* BaMgBi2 intermetallic (I4/mmm, no. 139): PBEsol Voigt–Reuss–Hill shear modulus 24.36 GPa, isotropic Young's modulus in the Voigt–Reuss–Hill (VRH) scheme 58.94 GPa, C11 74.58 GPa, C12 25.00 GPa, C13 19.05 GPa, C33 42.60 GPa
* Zr2SOH2Br2 (Pm, no. 6): MACE-MPA-0+D3(BJ) (machine-learned potential) Voigt–Reuss–Hill shear modulus 31.54 GPa, isotropic Young's modulus in the Voigt–Reuss–Hill (VRH) scheme 80.21 GPa, Voigt-Reuss-Hill Poisson ratio ν_VRH 0.272
* TiNbMo5 intermetallic (Fmm2, no. 42): MACE-MPA-0 (machine-learned potential) Voigt–Reuss–Hill shear modulus 80.24 GPa, isotropic Young's modulus in the Voigt–Reuss–Hill (VRH) scheme 216.7 GPa, Voigt-Reuss-Hill Poisson ratio ν_VRH 0.351, speed of sound (longitudinal, polycrystalline) 6.191 km s⁻¹, isotropic aggregate VS 2.970 km s⁻¹, Debye temperature (elastic) 393.1 K
* yttrium indium oxide (Y9In3O2) (P-3m1, no. 164): MACE-MPA-0 (machine-learned potential) Voigt–Reuss–Hill shear modulus 36.96 GPa, isotropic Young's modulus in the Voigt–Reuss–Hill (VRH) scheme 92.78 GPa, C11 115.2 GPa, C12 37.96 GPa, C13 34.66 GPa, C33 123.0 GPa
* magnesium beryllium cadmium telluride (MgBeCd2Te4) (P3m1, no. 156): PET-MAD-S 1.6 (machine-learned potential) Voigt–Reuss–Hill shear modulus 14.75 GPa, isotropic Young's modulus in the Voigt–Reuss–Hill (VRH) scheme 39.41 GPa, C11 58.67 GPa, C12 30.60 GPa, C13 25.48 GPa, C33 82.44 GPa
* BaZrSe3 (I4/mcm): N12 Voigt–Reuss–Hill shear modulus 26.49 GPa, isotropic Young's modulus in the Voigt–Reuss–Hill (VRH) scheme 69.55 GPa, C11 91.31 GPa, C12 38.56 GPa, C13 44.77 GPa
* Li2SiSeO6 (R3): PET-OMat-S (machine-learned potential) Voigt–Reuss–Hill shear modulus 48.03 GPa, isotropic Young's modulus in the Voigt–Reuss–Hill (VRH) scheme 123.2 GPa, C11 321.3 GPa, C12 102.3 GPa, C13 9.45 GPa, C33 112.2 GPa
* scandium indium aluminum nitride (ScInAl2N4) (C2/m, no. 12): PBEsol Voigt–Reuss–Hill shear modulus 145.1 GPa, isotropic Young's modulus in the Voigt–Reuss–Hill (VRH) scheme 357.7 GPa, Voigt-Reuss-Hill Poisson ratio ν_VRH 0.233, speed of sound (longitudinal, polycrystalline) 8.661 km s⁻¹, isotropic aggregate VS 5.111 km s⁻¹
* CaCrCoC2 (I-4m2): PET-OMat-S (machine-learned potential) Voigt–Reuss–Hill shear modulus 52.04 GPa, isotropic Young's modulus in the Voigt–Reuss–Hill (VRH) scheme 133.7 GPa, C11 262.1 GPa, C12 49.44 GPa, C13 48.34 GPa, C33 147.3 GPa
* Ce3LuTe2SeS (Pm, no. 6): MACE-MPA-0 (machine-learned potential) Voigt–Reuss–Hill shear modulus 32.90 GPa, isotropic Young's modulus in the Voigt–Reuss–Hill (VRH) scheme 83.28 GPa, Voigt-Reuss-Hill Poisson ratio ν_VRH 0.266, speed of sound (longitudinal, polycrystalline) 3.751 km s⁻¹, isotropic aggregate VS 2.119 km s⁻¹, Debye temperature (elastic) 233.2 K
* Rh4Ni5 intermetallic (I4/mmm, no. 139): PET-OMat-S (machine-learned potential) Voigt–Reuss–Hill shear modulus 98.98 GPa, isotropic Young's modulus in the Voigt–Reuss–Hill (VRH) scheme 255.5 GPa, C11 352.6 GPa, C12 104.5 GPa, C13 161.5 GPa, C33 272.3 GPa
* MgZn2Bi2 intermetallic (P-3m1, no. 164): PET-OMAD-S (machine-learned potential) Voigt–Reuss–Hill shear modulus 7.90 GPa, isotropic Young's modulus in the Voigt–Reuss–Hill (VRH) scheme 22.36 GPa, C11 60.23 GPa, C12 39.92 GPa, C13 31.66 GPa, C33 67.22 GPa
* cesium uranium fluoride (CsUF6) (R-3, no. 148): PBEsol Voigt–Reuss–Hill shear modulus 6.21 GPa, isotropic Young's modulus in the Voigt–Reuss–Hill (VRH) scheme 15.60 GPa, C11 26.43 GPa, C12 6.69 GPa, C13 1.86 GPa, C33 23.31 GPa
* Y2Ag2MgGa2 intermetallic (P1, no. 1), P1 configuration: PET-OMat-S (machine-learned potential) Voigt–Reuss–Hill shear modulus 25.41 GPa, isotropic Young's modulus in the Voigt–Reuss–Hill (VRH) scheme 67.66 GPa, max. Γ phonon freq. (computed cell) 319.1 cm-1, energy relative to the ordered C2/m structure 41.16 meV/atom, Voigt-Reuss-Hill Poisson ratio ν_VRH 0.331, speed of sound (longitudinal, polycrystalline) 4.040 km s⁻¹
* hafnium cobalt silicide (HfCoSi) (R-3m, no. 166): SevenNet-l3i5 (machine-learned potential) Voigt–Reuss–Hill shear modulus 35.29 GPa, isotropic Young's modulus in the Voigt–Reuss–Hill (VRH) scheme 97.95 GPa, C11 192.2 GPa, C12 135.0 GPa, C13 121.5 GPa, C33 174.5 GPa
* Ag9Cu intermetallic (C2/m, no. 12): EAM (force field) Voigt–Reuss–Hill shear modulus 30.85 GPa, isotropic Young's modulus in the Voigt–Reuss–Hill (VRH) scheme 84.57 GPa, Voigt-Reuss-Hill Poisson ratio ν_VRH 0.370, speed of sound (longitudinal, polycrystalline) 3.805 km s⁻¹, isotropic aggregate VS 1.726 km s⁻¹, Debye temperature (elastic) 227.2 K